Calculated properties

With r2SCAN+rVV10 on a learned potential's paths, we obtain for Zn vacancy (V$_\text{Zn}$) diffusion in Zn$_2$(TeO$_3$)Br$_2$ (No. 56) (ion charge: 2, path: the easiest that leads in all three directions) an E$_m$ (3D) of 2.12 eV. Calculations on the (10-12) surface plane of Ca$_6$MnN$_5$ (No. 193) (outermost layer Ca, subsurface N) with DFT-r2SCAN yield a change in distance of the outermost Ca atoms from the slab midplane on relaxation of -0.07 Å. With r2SCAN with HSE06 band edges, we obtain for H at an interstitial site in IrSb$_2$ (No. 14) (remark: further charges may be stable) an emission bandwidth at 300 K for hole capture by a center of charge -1 of 0.21 eV. With r2SCAN+rVV10, we obtain for the (110) surface plane of Rb$_2$PtAs$_2$ (No. 63) (outermost layer Rb, subsurface As and Rb) (remark: The ionisation energy lies outside the usual range, so it may be wrong) a surface energy γ of 0.33 J m⁻². With r2SCAN+rVV10, we obtain for the (001) surface of C13H14Cl2N2Pb (P21/m) (ending in 2 H over 2 H and Cl) a surface energy γ of 0.14 J m⁻². With r2SCAN+rVV10 with HSE06 band edges, we obtain for a Ge antisite on the Mg site in MgCdGe$_2$As$_4$ (No. 82) an emission bandwidth at 300 K for hole capture by a center of charge +1 of 0.26 eV. With r2SCAN with HSE06 band edges, we obtain for a native O interstitial in CaWO$_4$ (calcium tungsten oxide) (No. 88) (remark: further charges may be stable) an emission FWHM at 300 K for electron capture in charge state -1 of 0.77 eV. With DFT-HSE06, we obtain for the complex formed by substitutional F on the O site and substitutional F on the O site in rutile germania (No. 136) a binding energy of the complex for (F$_\text{O}$–F$_\text{O}$)$^{2+}$ from F$_\text{O}^{1+}$ + F$_\text{O}^{1+}$ (positive if bound) of -0.25 eV. Calculations on the (001) surface plane of Sr$_3$In$_2$O$_6$ (No. 139) (outermost layer O, subsurface Sr, from the bulk band edges) with DFT-r2SCAN yield a valence band maximum below the vacuum level of 4.61 eV. With r2SCAN+rVV10 with HSE06 band edges, we obtain for a vacancy on the O sublattice in C$_4$H$_4$CaO$_6$ (calcium tartrate) (No. 15) (site 8f at 0.1 0.46 0.8, in equilibrium with the phases into which the crystal would decompose) a formation energy (E$_F$ = E$_g$/2) of 0.38 eV. Calculations on substitutional Y on the Sr site in BaSr$_2$F$_6$ (No. 139) (in the growth that favours it most) with r2SCAN with HSE06 band edges yield a formation energy (E$_F$ = E$_g$/2) of -2.67 eV. Calculations on the (001) surface plane of Ba$_2$TeSe$_5$ (No. 8) (outermost layer 2 Se, subsurface Ba, from the bulk band edges) with r2SCAN+rVV10 yield a valence band maximum below the vacuum level of 4.64 eV. With DFT-r2SCAN, we obtain for the (10-10) surface plane of HoMgIn (No. 189) (outermost layer HoMgIn, subsurface Mg) a work function Φ of 3.64 eV. With DFT-r2SCAN, we obtain for the (100) surface plane of Sc$_2$Nb$_3$Si$_4$ (No. 62) (outermost layer Si, subsurface 4 Sc and, on the other side, outermost layer Nb$_3$Si$_2$, subsurface Si) an average surface energy of the two slab faces of 2.31 J m⁻² and a mean tensile surface stress averaged over in-plane directions of 1.8 N/m. With DFT-r2SCAN, we obtain for the (110) surface plane of Sr$_3$Ga$_2$P$_4$ (No. 15) (outermost layer GaP, subsurface Sr) a change in distance of the outermost Ga atoms from the slab midplane on relaxation of -0.45 Å and a change in distance of the outermost P atoms from the slab midplane on relaxation of 0.15 Å. With r2SCAN with HSE06 band edges, we obtain for As vacancy in Zn2SnSiAs4 (I-4) (in the growth that favours it most) (remark: further charges may be stable) a formation energy (E$_F$ = E$_g$/2) of 1.83 eV. Calculations on H at an interstitial site in Bi$_3$InO$_6$ (No. 148) (in the growth that favours it most) with r2SCAN with HSE06 band edges yield a formation energy (E$_F$ = E$_g$/2) of 0.45 eV. With DFT-HSE06, we obtain for a random alloy of Cu2HgSnTe3S (I-42m) a bandgap to the lowest conduction state at the zone-edge wave vector (0.5, 0.5, 0) of 0.59 eV. Calculations on the (100) surface plane of L10 CoNi (outermost layer Ni, subsurface Co) with DFT-r2SCAN yield a work function Φ of 4.37 eV. Calculations on a Se antisite on the Ge site in cristobalite-like germanium diselenide (No. 122) with DD-RSH-CAM yield a (2+/0) thermodynamic transition level above the valence band edge of 0.96 eV, a (2+/0) thermodynamic transition level below the conduction band edge of 2.03 eV, a (0/1−) thermodynamic transition level above the valence band edge of 1.83 eV, a (0/1−) thermodynamic transition level below the conduction band edge of 1.17 eV, a (1−/2−) thermodynamic transition level above the valence band edge of 2.22 eV and a (1−/2−) thermodynamic transition level below the conduction band edge of 0.78 eV. Calculations on the (010) surface of BaPr2NiO5 (Immm) (ending in 2 O over BaPr2NiO, from the bulk band edges) with r2SCAN+U (remark: 4f levels left out) yield an E$_{vac}$ − E$_{CBM}$ of 2.80 eV. With DFT-r2SCAN, we obtain for the (100) surface of quadruple perovskite SrCu3Fe4O12 (Im-3) (ending in SrCu3O4 over 4 O) a work function Φ of 3.73 eV. Calculations on the (100) surface of CrFe6Ge (P4/mmm) (ending in CrFe3 over Fe3Ge and, on the other side, ending in Fe3Ge over CrFe3) with DFT-r2SCAN yield an average surface energy of the two slab faces of 1.91 J m⁻² and a mean tensile surface stress averaged over in-plane directions of 1.4 N/m. Calculations on Mg on Ga's site in Ga5As3Se3 (Pmm2) (site 2g at 0 0.34 0.01) with r2SCAN+rVV10 with HSE06 band edges (remark: further charges may be stable) yield a number of unpaired spins in charge state 0 of 1 and a number of unpaired spins in charge state -1 of 0.00.